- diffusion of Bi along the Rh(111)–α-quartz SiO2(0001) coincidence boundary, SiO2 being O-terminated, matched at 13:4 surface cells, rotated by 13.9°, SiO2 strained by -1.5% and -1.5%: RPBE (remark: the same calculation in r2SCAN missed its lab check; an idealized interface; metastable, as the host can rebuild around the defect; the defect probably lies lower away from the interface) energy penalty for Bi as an interstitial or interstitialcy relative to its most stable state there 1.53 eV